{"formula": "Ba₄GeO₃", "sg": "Cmcm, no. 63", "xc": "r2SCAN", "formation energy from the elements [eV atom⁻¹]": -2.20}
{"formula": "LiLaAg15Ga8Al7Se32", "sg": "P1", "xc": "HSEsol", "formation energy from the elements [eV atom⁻¹]": -0.71}
{"formula": "GeSiZr₆", "sg": "P-4, no. 81", "xc": "r2SCAN", "formation energy from the elements [eV atom⁻¹]": -0.58}
{"formula": "Ac₃LaO₉", "sg": "R3c, no. 161", "xc": "HSE06", "formation energy from the elements [eV atom⁻¹]": -2.42}
{"formula": "Mo₃₅N₁₉W", "sg": "Cm, no. 8", "xc": "r2SCAN", "formation energy from the elements [eV atom⁻¹]": -0.35}
{"formula": "MgZnTeSe", "sg": "R3m", "xc": "HSE06", "formation energy from the elements [eV atom⁻¹]": -1.01}
{"formula": "AgAu₂In₃O₆", "sg": "C2/m, no. 12", "xc": "r²SCAN+rVV10", "formation energy from the elements [eV atom⁻¹]": -1.23}
{"formula": "Al₃CsSb₂Te₂", "sg": "I-4m2, no. 119", "xc": "HSE06+D3", "formation energy from the elements [eV atom⁻¹]": -0.54}